Simulation summary

r2SCAN gives cadmium germanium phosphide chalcopyrite (gap: HSE06, wavelength: 589, thickness: 500) a theoretical Kane energy of the transition across the least direct gap of 4.37 eV.
r2SCAN predicts that HfTi2O3N2 (space group Cmcm) has a theoretical Kane energy of the transition across the least direct gap of 1.43 eV.
r2SCAN gives magnesium molybdate (space group P-421m) (gap: HSE06, wavelength: 589, thickness: 500) a theoretical Kane energy of the transition across the least direct gap of 0.00 eV.
r2SCAN predicts that TeSeO4 (space group Ima2) has a theoretical Kane energy of the transition across the least direct gap of 2.47 eV.
r2SCAN predicts that CsMoO2(AsO4) (space group Fddd) has a theoretical Kane energy of the transition across the least direct gap of 0.00 eV.
r2SCAN gives CaGa2P2 (space group P63/mmc) a theoretical Kane energy of the transition across the least direct gap of 3.22 eV.
PBE gives GaSF (space group P-6m2) (gap: HSE06, wavelength: 589, thickness: 500) a theoretical Kane energy of the transition across the least direct gap of 0.40 eV.
r2SCAN+rVV10 predicts that bismuth selenobromide (space group Pnma) has a theoretical Kane energy of the transition across the least direct gap of 0.80 eV and a theoretical height of the onset of absorption above the band gap of 0.15 eV.